| Compound | System | Method | Remark | Result |
|---|---|---|---|---|
| NH₃/Ru(0001) with 1.3 preadsorbed C6H5C2H5 per nm² | 1.59 nm² cell, PhEt: ethylbenzene | RPBE//rev-vdW-DF2 | the same calculation in rev-vdW-DF2 missed its lab check on clean surfaces | adsorbate binding energy (negative = attractive) -0.43 eV |
| ruthenocene on clean Mo(110) | molecular adsorption, coverage 0.89 nm⁻² | vdW-DF2 | the same calculation in r2SCAN+rVV10 missed its lab check; partly dissociated, with a bond stretched by over 18% | electronic adsorption energy ΔE_ads, exothermic negative -2.16 eV |
| SiMe3(OH) adsorbed on Si(100)-(2×1), with one H on each dimer atom | molecular adsorption, coverage 0.85 nm⁻² | ωB97M-V//r2SCAN+rVV10 | not checked against measurements | electronic adsorption energy ΔE_ads, exothermic negative -0.46 eV |
| NH3 adsorbed on α-quartz SiO2(0001) with 9.7 geminal silanols per nm² | coverage 0.70 per nm², intact | RPBE-D3//r2SCAN+rVV10 | the same calculation in r2SCAN+rVV10 missed its lab check | electronic adsorption energy ΔE_ads, exothermic negative -0.49 eV |
| SiH2(NHtBu)2 adsorbed on fluorinated monoclinic HfO2(-111), with 18.3 F per nm² | molecular adsorption, coverage 0.76 nm⁻² | HSE06-D3//r2SCAN+rVV10 | not checked against measurements; the surface is metastable, as it has a lower form; a bond of the surface opens | electronic adsorption energy ΔE_ads, exothermic negative -1.33 eV |
| C₂H₄/anatase-TiO₂(101), clean surface | molecular adsorption, coverage 0.86 nm⁻² | ωB97M-V//r2SCAN+rVV10 | - | electronic adsorption energy ΔE_ads, exothermic negative -0.59 eV |
| Hf(OMe)4 adsorbed on β-Si3N4(0001) with 6.0 F and 6.0 NH per nm² | molecular adsorption, coverage 0.67 nm⁻² | ωB97M-V//r2SCAN+rVV10 | not checked against measurements; counts from the monomer, though the vapour can be largely dimers; at best metastable, as a reacted form is lower in r2SCAN+rVV10 | electronic adsorption energy ΔE_ads, exothermic negative -0.89 eV |
| SiClF₃ on Si-terminated TaSi₂(10-12) | - | r2SCAN+rVV10//rev-vdW-DF2 | the same calculation in rev-vdW-DF2 missed its lab check | adsorbate binding energy (negative = attractive) -0.31 eV; formation energy w.r.t. HF(g) + SiH₄(g) + HCl(g) + H₂(g) -5.29 eV |
| SiH₃Cl–MoSi₂(110) adsorption system (tetragonal substrate, molybdenum/silicon surface termination) | - | optB88-vdW//rev-vdW-DF2 | the same calculation in rev-vdW-DF2 missed its lab check | adsorbate binding energy (negative = attractive) -1.52 eV; E_form (ref. SiH₄(g), HCl(g), H₂(g)) -2.31 eV |
| 3-hexyne adsorbed on hydroxylated α-Al2O3(0001), with 15.3 bridging OH per nm² | molecular adsorption, coverage 0.73 nm⁻² | ωB97M-V//r2SCAN+rVV10 | not checked against measurements | electronic adsorption energy ΔE_ads, exothermic negative -0.81 eV |
| MoF₆ precursor or reactant on an unpassivated α-MoO₃(010) surface | molecular adsorption, coverage 0.77 nm⁻² | rev-vdW-DF2//r2SCAN+rVV10 | not checked against measurements | electronic adsorption energy ΔE_ads, exothermic negative -0.23 eV |
| AlH₂(acac) adsorbed on the Ni(111) surface | acac: acetylacetonate | r2SCAN+rVV10//rev-vdW-DF2 | the same calculation in rev-vdW-DF2 missed its lab check; a bond is so stretched that an adsorbate may be little more than its pieces; a pose with a barely broken bond is lower; some starts fell apart, so it may be short-lived | adsorbate binding energy (negative = attractive) -2.49 eV; formation energy (reference phases: Al(s), CH₄(g), H₂O(g), H₂(g)) 2.44 eV |
| Hf(OEt)4 adsorbed on Si0.5Ge0.5(100)-(2×1), with one H on each dimer atom | molecular adsorption, coverage 0.41 nm⁻² | r2SCAN+rVV10 | not checked against measurements; one random arrangement of the alloy; counts from the monomer, though the vapour can be largely dimers; at best metastable, as a reacted form is lower in r2SCAN+rVV10 | electronic adsorption energy ΔE_ads, exothermic negative -0.71 eV |
| Zn(C₂H₅)₂ on Zn/Ir(111) at an Zn precoverage of 15.5 atoms/nm² | 1.03 nm² surface supercell | RPBE//rev-vdW-DF2 | the same calculation in rev-vdW-DF2 missed its lab check on clean surfaces | adsorbate binding energy (negative = attractive) 0.49 eV |
| AlH(CH₃)Cl adsorbed on IrAl(110) exposing both Al and Ir atoms | - | optB88-vdW//rev-vdW-DF2 | the same calculation in rev-vdW-DF2 missed its lab check; a bond is so stretched that an adsorbate may be little more than its pieces | adsorbate binding energy (negative = attractive) -2.97 eV; formation energy (reference phases: Al(s), CH₄(g), HCl(g), H₂(g)) -3.21 eV |
| HfCp(NMe2)3 adsorbed on bare TiN(100) | molecular adsorption, coverage 0.86 nm⁻² | vdW-DF2 | the same calculation in r2SCAN+rVV10 missed its lab check | electronic adsorption energy ΔE_ads, exothermic negative -1.11 eV |